* Bi2Si2O7 (C2/m), under 12 GPa: MACE-MPA-0 (machine-learned potential) volume 12.5 Å³ per atom
* Ti4MoCo3 (P4/mmm): DFT (r2SCAN) volume 13.6 Å³ per atom
* Cs2Sb2STe3 (P1): DFT (PBEsol) bulk modulus 11 GPa
* ZnPbS2 (R-3m): DFT (PBEsol) shear modulus (Hill average) 23.55 GPa, Young's modulus (Hill average) 64.06 GPa, elastic constant C11 99.02 GPa, elastic constant C12 65.72 GPa, elastic constant C13 58.65 GPa, elastic constant C33 124.4 GPa
* body-centered cubic potassium metal, ε_biax = +2% in the (001) plane: DFT (r2SCAN) density 0.838 g/cm³, mean distance to the nearest neighbour 4.653 Å, shortest distance from K to its first shell of neighbours 4.653 Å, longest distance from K to its first shell of neighbours 4.653 Å, strain normal to the (001) plane -2.603 % [expt.: unstrained K (Im-3m): density = 860 kg/m³ (at STP)]
* KNaSb2O4 (C2): PBEsol+D3(BJ) mean electronic relative permittivity 3.802, long-wavelength refractive index (mean over directions) 1.950
* Hg3NBr3 (Pm): DFT (r2SCAN) lowest optical phonon at the zone centre (negative if imaginary) 10.54 cm⁻¹
* Zn3PbSe3Te (Pmm2): DFT (LDA) formation energy -0.44 eV per atom
* cristobalite-type boron arsenate, ε_biax = +2.4% in the (110) plane: PET-MAD-S 1.6 (machine-learned potential) lowest optical phonon at the zone centre (negative if imaginary) 198.9 cm⁻¹, mean lattice thermal conductivity at 300 K 41.08 W/(m K), lattice thermal conductivity across the c axis at 300 K 42.85 W/(m K), lattice thermal conductivity along the c axis at 300 K 37.53 W/(m K), mean lattice thermal conductivity at 300 K with a single isotope of each element 41.20 W/(m K)
* Sn4Cu2In (R-3m): optB86b-vdW density of states within about 0.2 eV of the Fermi level 0.393 states/eV per atom
* Ti2CSi (Pmc21): vdW-DF3-opt2 density of states within about 0.2 eV of the Fermi level 0.271 states/eV per atom
* Zn4Mg2S2TeSe3 (C2): DFT (r2SCAN) formation energy -1.03 eV per atom
* Ru4Nb5Hf3 (I4/mmm): DFT (PBEsol) density of states within about 0.4 eV of the Fermi level 0.821 states/eV per atom
* Bi2TiZr3As2 (P3m1): DFT (LDA) volume 21.2 Å³ per atom
* Fe3Mn (P63/mmc): MEAM (force field) volume 11.9 Å³ per atom
* SrBa (Pm-3m): r2SCAN+D4 density of states within about 0.2 eV of the Fermi level 1.466 states/eV per atom, mean Fermi velocity 2.599 10⁵ m/s
* InKC2O6 (R-3): DFT (PBEsol) elastic constant C33 51.44 GPa, elastic constant C44 18.37 GPa, Poisson's ratio (Hill average) 0.300, longitudinal speed of sound in a polycrystal 4.936 km/s, transverse speed of sound in a polycrystal 2.640 km/s, elastic Debye temperature 371.6 K
* Ca3BBiO3 (P63/mmc): hybrid DFT (HSE06) calculated band gap 2.58 eV
* InIr5 (P-62m), in the Pt5In lattice: hybrid DFT (HSE06) calculated band gap 0.00 eV
* KCaClBr2 (Cmcm): hybrid DFT (HSE06) mean electron effective mass 0.37 electron masses
* matlockite-type bismuth oxide bromide: hybrid DFT (HSE06) calculated band gap 3.14 eV [expt.: band gap = 2.8 eV (matlockite (PbFCl type), approximate)]
* Al7As2Sb5 (R3m): DFT (r2SCAN) hole mass (harmonic mean over directions) 0.229 m_e
* MoPt2S6 (C2/m): rVV10 lowest optical phonon at the zone centre (negative if imaginary) 34.14 cm⁻¹
* CaTe3 (Aea2): hybrid DFT (HSE06) calculated smallest direct gap 0.405 eV
* CuAgO2 (Pmmm): PBEsol+DMFT largest lasting moment of a d shell in the paramagnet 0.262 μB, largest instantaneous moment of a d shell 0.801 μB, mass enhancement of the quasiparticles 1.441
* Ag5Sc (P-62m): hybrid DFT (HSE06) volume 18.2 Å³ per atom
* Al4In3P4As3 (R3m), under 2 GPa: hybrid DFT (HSE06) lattice constant a 4.025 Å, lattice constant c 69.22 Å, density 4.110 g/cm³, mean distance to the nearest neighbour 2.428 Å, shortest distance from P to its first shell of neighbours 2.341 Å, longest distance from P to its first shell of neighbours 2.541 Å
* La3CAs (Pm-3m): DFT (LDA) (remark: without LO-TO splitting) highest zone-center phonon frequency 306 cm⁻¹
* Ni2PdHfGe2 (P4mm), ε_biax = +3% in the (001) plane: DFT (r2SCAN) density of states within about 0.2 eV of the Fermi level 0.868 states/eV per atom, Drude plasma energy (mean over directions) 4.030 eV, Drude plasma energy (in the basal plane) 4.313 eV, Drude plasma energy (along c) 3.396 eV, resistivity times mean free path, ρλ (mean over directions) 10.24 10⁻¹⁶ Ω m², resistivity times mean free path, ρλ (in the basal plane) 9.525 10⁻¹⁶ Ω m²
* VAu (P4/mmm): PBEsol+DMFT largest lasting moment of a d shell in the paramagnet 1.064 μB, largest instantaneous moment of a d shell 2.245 μB, mass enhancement of the quasiparticles 1.993
* CoPdO2 delafossite: WC density of states within about 0.2 eV of the Fermi level 0.181 states/eV per atom, mean Fermi velocity 4.699 10⁵ m/s
* Fr2AsOCl4F (I4mm): hybrid DFT (HSE06) calculated band gap 3.39 eV